Computed values

* BiSb3Te6 in No. 8, 2D form, 2 layers thick: r²SCAN+rVV10 electron affinity χ 4.31 eV
* (11-20) ordered Ga0.4In0.6As surface in No. 160, 6.3 Å thin film: PBEsol electron affinity χ 4.64 eV
* WMoS3O, 2D form: PBEsol (remark: doubtful) electron affinity χ 4.38 eV
* MoAsBr, Cl atom occupying a Br lattice site in a sheet, sublattice concentration 1/12: HSEsol (remark: doubtful) electron affinity χ 4.98 eV
* SnGeS2Se2 in No. 6, 2D form, 1L: HSE06@PBE (remark: doubtful) electron affinity χ 5.57 eV
* (11-20) ordered In0.5Al0.5N surface in No. 156, 9.9 Å thin film: PBE+rVV10L electron affinity χ 4.32 eV
* rucklidgeite (PbBi2Te4), 2D form, 2 layers thick: rVV10 electron affinity χ 4.63 eV
* (100) ordered In0.5Ga0.5P surface in No. 31, 8.1 Å thin film: PBEsol+D3(BJ) electron affinity χ 3.80 eV